Calculations on Y3B2 in R-3m with r2SCAN+rVV10 yield a N(E) within ~0.2 eV of E_F of 0.985 states/eV per atom.